With r2SCAN+rVV10, we obtain for Hf on the Zn site at the 180° domain boundary on the (21-30) plane in wurtzite ZnO (IDB* domain wall, kink-to-kink distance 2½ cells, step carried by the kinks already present, charge state q = +2, planar defect density of 1 per 89 Å² of wall) (remark: not checked against measurements; uncorrected for its images' field, which can attract the wall) an activation energy for the domain wall to step through the defect (easier direction) of 0.088 eV, a domain-wall step barrier through the defect, harder direction of 0.090 eV, an overall barrier to wall passage through the defect, lower-barrier direction of 0.792 eV and a highest overall energy barrier for domain-wall motion past the defect in the harder direction of 0.794 eV.

Calculations on Lu on the Al site at the 180° domain boundary on the (10-10) plane in wurtzite AlN (zigzag IDB*, defect charge 0 e, 1 defect/185 Å² of domain wall, wall constrained to stay flat while moving) with LDA on r2SCAN+rVV10 geometries (remark: not checked against measurements) yield an activation energy for the domain wall to step through the defect (easier direction) of 5.715 eV, a domain-wall step barrier through the defect, harder direction of 5.840 eV, an overall barrier to wall passage through the defect, lower-barrier direction of 5.850 eV, a highest overall energy barrier for domain-wall motion past the defect in the harder direction of 5.850 eV and an activation energy for motion of an equal area of pristine domain wall of 5.791 eV.